DFT results

tetragonal As$_{2}$Li$_{2}$MgZn (space group P$\bar{4}$m2)
functional: PET-OMat-S (machine-learned potential)
c$_{44}$: 41.42 GPa
ν$_{VRH}$: 0.190
longitudinal acoustic velocity (polycrystalline average): 5.317 km s⁻¹
polycrystalline transverse sound velocity: 3.290 km s⁻¹
elastic-constant Debye temperature T$_{D}$: 406.0 K

hexagonal Al$_{3}$Ge$_{2}$RhZr$_{3}$ (space group P$\bar{6}$2m)
functional: PET-OMat-S (machine-learned potential)
c$_{44}$: 79.58 GPa
ν$_{VRH}$: 0.329
longitudinal acoustic velocity (polycrystalline average): 5.415 km s⁻¹
polycrystalline transverse sound velocity: 2.737 km s⁻¹
elastic-constant Debye temperature T$_{D}$: 351.4 K

trigonal Mg$_{5}$S$_{2}$Te$_{4}$Zn (space group P3m1)
functional: PET-OMAD-S (machine-learned potential)
c$_{44}$: 11.26 GPa
ν$_{VRH}$: 0.346
longitudinal acoustic velocity (polycrystalline average): 4.061 km s⁻¹
polycrystalline transverse sound velocity: 1.971 km s⁻¹
elastic-constant Debye temperature T$_{D}$: 215.6 K

B2 FeSi, pressure: 12 GPa
functional: DFT (r2SCAN)
c$_{44}$: 146.7 GPa
ν$_{VRH}$: 0.287
longitudinal acoustic velocity (polycrystalline average): 8.704 km s⁻¹
polycrystalline transverse sound velocity: 4.759 km s⁻¹
elastic-constant Debye temperature T$_{D}$: 739.5 K
expt.: FeSi (P213) at ambient pressure: Debye temperature = 515 K (calorimetric)

V4GaGe (space group P4/mmm)
functional: MACE-MPA-0 (machine-learned potential)
c$_{44}$: 98.42 GPa
ν$_{VRH}$: 0.316
longitudinal acoustic velocity (polycrystalline average): 6.291 km s⁻¹
polycrystalline transverse sound velocity: 3.263 km s⁻¹
elastic-constant Debye temperature T$_{D}$: 453.1 K

rhombohedral Al$_{4}$GaP$_{4}$Sb (space group R3m)
functional: PET-OMat-S (machine-learned potential)
c$_{44}$: 37.02 GPa
ν$_{VRH}$: 0.261
empirical Vickers hardness estimate: 6.047 GPa
longitudinal acoustic velocity (polycrystalline average): 6.293 km s⁻¹
polycrystalline transverse sound velocity: 3.578 km s⁻¹
elastic-constant Debye temperature T$_{D}$: 419.6 K

EuGe2-type CaSi2 (space group P-3m1)
functional: PET-OMAD-S (machine-learned potential)
c$_{44}$: 41.63 GPa
ν$_{VRH}$: 0.298
longitudinal acoustic velocity (polycrystalline average): 6.013 km s⁻¹
polycrystalline transverse sound velocity: 3.222 km s⁻¹
elastic-constant Debye temperature T$_{D}$: 390.3 K

tetragonal Hg$_{5}$SeTe$_{4}$ (space group I$\bar{4}$m2)
functional: PET-OMat-S (machine-learned potential)
c$_{44}$: 20.30 GPa
ν$_{VRH}$: 0.318
longitudinal acoustic velocity (polycrystalline average): 2.634 km s⁻¹
polycrystalline transverse sound velocity: 1.360 km s⁻¹
elastic-constant Debye temperature T$_{D}$: 137.7 K

cubic AgAlScZn (space group F$\bar{4}$3m)
functional: hybrid DFT (HSE06)
c$_{44}$: 60.71 GPa
ν$_{VRH}$: 0.321
longitudinal acoustic velocity (polycrystalline average): 4.912 km s⁻¹
polycrystalline transverse sound velocity: 2.522 km s⁻¹
elastic-constant Debye temperature T$_{D}$: 325.8 K

rhombohedral Ba$_{2}$InO$_{8}$Rh$_{3}$ (space group R3m)
functional: DFT (PBEsol)
c$_{44}$: 5.17 GPa
highest Γ-point phonon frequency of the simulation cell: 584.5 cm-1
ν$_{VRH}$: 0.412

tetragonal Cu$_{3}$Hg$_{2}$In$_{3}$Te$_{8}$ (space group P$\bar{4}$)
functional: SevenNet-l3i5 (machine-learned potential)
c$_{44}$: 23.00 GPa
ν$_{VRH}$: 0.322
longitudinal acoustic velocity (polycrystalline average): 3.123 km s⁻¹
polycrystalline transverse sound velocity: 1.600 km s⁻¹
elastic-constant Debye temperature T$_{D}$: 167.1 K

ZnBeHgTe3 (space group P3m1)
functional: PET-MAD-S 1.6 (machine-learned potential)
c$_{44}$: 20.70 GPa
ν$_{VRH}$: 0.290
longitudinal acoustic velocity (polycrystalline average): 3.450 km s⁻¹
polycrystalline transverse sound velocity: 1.875 km s⁻¹
elastic-constant Debye temperature T$_{D}$: 203.3 K

tetragonal Ag$_{2}$Ni$_{5}$ (space group I4/mmm)
functional: MACE-MPA-0 (machine-learned potential)
c$_{44}$: 73.24 GPa
ν$_{VRH}$: 0.360
longitudinal acoustic velocity (polycrystalline average): 4.749 km s⁻¹
polycrystalline transverse sound velocity: 2.223 km s⁻¹
elastic-constant Debye temperature T$_{D}$: 317.8 K

Mg3ZrRh4 (space group R-3m)
functional: PET-MAD-S 1.6 (machine-learned potential)
c$_{44}$: 71.85 GPa
ν$_{VRH}$: 0.267
longitudinal acoustic velocity (polycrystalline average): 5.436 km s⁻¹
polycrystalline transverse sound velocity: 3.063 km s⁻¹
elastic-constant Debye temperature T$_{D}$: 408.0 K

t-O$_{2}$Zr
functional: DFT (PBEsol)
c$_{44}$: 34.29 GPa
highest Γ-point phonon frequency of the simulation cell: 686.5 cm-1
ν$_{VRH}$: 0.322
longitudinal acoustic velocity (polycrystalline average): 6.908 km s⁻¹
polycrystalline transverse sound velocity: 3.538 km s⁻¹
elastic-constant Debye temperature T$_{D}$: 529.0 K
expt.: Poisson's ratio = 0.31 (tetragonal, TZP ceramic); O2Zr (phase not stated): longitudinal speed of sound = 7020 m/s (ceramic, sample density 5.70 g/cm3), transverse speed of sound = 3660 m/s (ceramic, sample density 5.70 g/cm3)

tetragonal Ag$_{2}$Te$_{4}$TiZn (space group I$\bar{4}$)
functional: SevenNet-l3i5 (machine-learned potential)
c$_{44}$: 13.69 GPa
ν$_{VRH}$: 0.388
longitudinal acoustic velocity (polycrystalline average): 3.100 km s⁻¹
polycrystalline transverse sound velocity: 1.327 km s⁻¹
elastic-constant Debye temperature T$_{D}$: 140.3 K